Calculated properties

compound  symmetry  system  theory  remark  result
orthorhombic AuRb$_{2}$Cl  Cmcm  under uniaxial strain of -1.2% in the [010] direction  PET-OMAD-S (machine-learned potential)  -  strain energy E$_{s}$ 0.348 meV/atom; σ$_{uniaxial}$ (tensile > 0) -0.271 GPa
MgCdZn3S5  R3m  -2% biaxial strain in the (0001) plane  DFT (r2SCAN)  -  strain energy E$_{s}$ 7.085 meV/atom; ⟨σ$_{∥}$⟩ (tension positive) -2.731 GPa
monoclinic TiSc$_{4}$O$_{8}$  C2/m  ε$_{biax}$ = +0.75% in the (010) plane  DFT (PBEsol)  -  strain energy E$_{s}$ 1.084 meV/atom; ⟨σ$_{∥}$⟩ (tension positive) 1.909 GPa
rhombohedral ordered Ge$_{0.3}$Si$_{0.7}$  R3m  ε$_{biax}$ = -0.75% in the (0001) plane  Tersoff (force field)  -  strain energy E$_{s}$ 1.529 meV/atom; ⟨σ$_{∥}$⟩ (tension positive) -1.584 GPa
orthorhombic ordered Ga$_{0.625}$Al$_{0.375}$Sb$_{0.5}$As$_{0.5}$  Amm2  under uniaxial strain of +3% in the [100] direction  DFT (r2SCAN)  -  strain energy E$_{s}$ 7.008 meV/atom; σ$_{uniaxial}$ (tensile > 0) 2.844 GPa
orthorhombic InS  Pnnm  ε$_{biax}$ = -2.4% in the (100) plane  vdW-DF2  -  strain energy E$_{s}$ 5.112 meV/atom; ⟨σ$_{∥}$⟩ (tension positive) -1.209 GPa
rhombohedral ordered Mg$_{0.4}$Zn$_{0.6}$Se$_{0.8}$Te$_{0.2}$  R3m  under uniaxial strain of -2.4% in the [1$\bar{1}$00] direction  r²SCAN+D3(BJ)  -  strain energy E$_{s}$ 2.859 meV/atom; σ$_{uniaxial}$ (tensile > 0) -1.506 GPa
orthorhombic GaInO$_{3}$  Cmc2$_{1}$  under uniaxial strain of -1.5% in the [100] direction  r²SCAN+D3(BJ)  -  strain energy E$_{s}$ 1.818 meV/atom; σ$_{uniaxial}$ (tensile > 0) -3.163 GPa
L12 Pt$_{3}$V  -  under uniaxial strain of -1.5% in the [001] direction  CHGNet 0.3.0 (machine-learned potential)  -  strain energy E$_{s}$ 0.813 meV/atom; σ$_{uniaxial}$ (tensile > 0) -1.137 GPa
monoclinic InY$_{5}$N$_{6}$  P2/m  ε$_{biax}$ = +2.4% in the (010) plane  DFT (r2SCAN)  -  strain energy E$_{s}$ 18.02 meV/atom; ⟨σ$_{∥}$⟩ (tension positive) 8.104 GPa
monoclinic SnPbBa$_{2}$Se$_{3}$S  Pm  under uniaxial strain of +1% in the [001] direction  PET-OMat-S (machine-learned potential)  -  strain energy E$_{s}$ 0.266 meV/atom; σ$_{uniaxial}$ (tensile > 0) 0.243 GPa
tetragonal SnSrK$_{2}$S$_{4}$  I$\bar{4}$2m  ε$_{biax}$ = -3% in the (001) plane  WC  -  strain energy E$_{s}$ 8.705 meV/atom; ⟨σ$_{∥}$⟩ (tension positive) -1.794 GPa
Pb3SnSe3Te  R3m  -3% biaxial strain in the (0001) plane  DFT (r2SCAN)  doubtful: the cell's symmetry or starting geometry may have kept it from a lower structure  strain energy E$_{s}$ 13.23 meV/atom; ⟨σ$_{∥}$⟩ (tension positive) -2.333 GPa
tetragonal InFrO$_{2}$  I$\bar{4}$2d  under uniaxial strain of +1% in the [100] direction  DFT (r2SCAN)  -  strain energy E$_{s}$ 0.430 meV/atom; σ$_{uniaxial}$ (tensile > 0) 0.641 GPa
rhombohedral ordered CdS$_{0.25}$Se$_{0.25}$Te$_{0.5}$  R3m  ε$_{biax}$ = +1% in the (0001) plane  DFT (PBEsol)  -  strain energy E$_{s}$ 1.447 meV/atom; ⟨σ$_{∥}$⟩ (tension positive) 0.767 GPa
Cs2AgRhCl6  P-3m1  -2% biaxial strain in the (10-10) plane  DFT (r2SCAN)  -  strain energy E$_{s}$ 2.012 meV/atom; ⟨σ$_{∥}$⟩ (tension positive) -0.575 GPa